Simulation summary

| crystal | space group | method | remark | magnetic moment [μ_B/atom] |
|---|---|---|---|---|
| Mn₃Co₄Pd | P4̄m2, #115 | PBEsol | doubtful | 0.27 |